- SrS(100) (Fm$\bar{3}$m) on top of CdS(100) (F$\bar{4}$3m), coincidence cell 2: r²SCAN+rVV10 with HSE06 band edges valence offset (film less substrate) -0.0754 eV, conduction offset (film less substrate) 1.23 eV
- PtIn$_2$(110) (Fm$\bar{3}$m)/AgGaSe$_2$(101) (I$\bar{4}$2d) stack: r²SCAN+rVV10 (remark: this method failed a lab check: work of separation) work of separation 0.986 J/m²
- KMgH$_3$(110) (Pm$\bar{3}$m)/Si(100) (Fd$\bar{3}$m) stack, coincidence cell 3: r²SCAN+rVV10 shortest distance across 1.51 Å
- BaSe(100) (Fm$\bar{3}$m) with an Ag(100) (Fm$\bar{3}$m) overlayer: r²SCAN+rVV10 with HSE06 band edges (remark: this method failed a lab check: a barrier's change between two metals on one substrate) electron barrier 0.610 eV, hole barrier 2.06 eV
- PbTi$_3$O$_7$(001) (P2$_1$/m)/BeS(111)A (F$\bar{4}$3m) stack, coincidence cell 2: r²SCAN+rVV10 work of separation 0.950 J/m², shortest distance across 1.56 Å, interface dipole -0.906 eV
- Fm-3m ScSe(100) on Pnma TaVO5(100): r²SCAN+rVV10 with HSE06 band edges (remark: this method failed a lab check: a barrier's change between two metals on one substrate) electron barrier 0.0239 eV, hole barrier 3.47 eV
- SrO(100) (Fm$\bar{3}$m)/Bi$_2$Al$_4$O$_9$(001) (Pbam) stack: r²SCAN+rVV10 work of separation 0.482 J/m², shortest distance across 2.33 Å, interface dipole -0.944 eV
- P63/mmc Ti2AlC(0001) on Pmn21 Ag3PSe4(010): r²SCAN+rVV10 (remark: this method failed a lab check: work of separation) work of separation 3.60 J/m²
- Mo$_3$Te$_4$(10$\bar{1}$1) (R$\bar{3}$)/AlN(11$\bar{2}$0) (P6$_3$mc) stack: r²SCAN+rVV10 shortest distance across 2.31 Å, interface dipole 0.596 eV
- GeAsSe(001) (Pnna) with a Mo$_3$Ga(100) (Pm$\bar{3}$n) overlayer: r²SCAN+rVV10 with HSE06 band edges (remark: this method failed a lab check: a barrier's change between two metals on one substrate) electron barrier 1.37 eV, hole barrier 0.906 eV
- Ca$_2$MgNi$_{16}$ (space group R3m, #160), partner: sapphire(0001), face: (0 0 1): DFT (PBEsol) work of adhesion to sapphire(0001) by PBEsol 1.41 J/m², wetting ratio with sapphire(0001) by PBEsol 0.36
- La$_3$BiO$_6$ (space group P2$_1$/m, #11): DFT (r2SCAN) energy of formation -3.08 eV per atom